Task: estimate the GW (G₀W₀@r2SCAN) result for MgZnSi₂P₄ (No. 82).
Answer: computed minimum direct band gap 2.22 eV, renormalisation factor Z at the valence-band maximum 0.77, quasiparticle weight at the conduction band minimum 0.80, computed SOC-corrected band gap 2.22 eV and computed minimum vertical band gap in the presence of SOC 2.22 eV

Q: What does DFT-HSE06 give for Fr₂PdBr₅ (No. 123)?
A: The computed minimum direct band gap is 1.20 eV.

Q: What does DFT-HSE06 give for Tl₃Mn₂SnBr₉ (No. 164)?
A: The computed minimum direct band gap is 3.42 eV and the computed SOC-corrected band gap is 2.85 eV.

Q: What does DFT-HSE06 give for NaAcI₄ (No. 12)?
A: The computed minimum direct band gap is 3.66 eV, the computed SOC-corrected band gap is 3.22 eV and the computed minimum vertical band gap in the presence of SOC is 3.44 eV.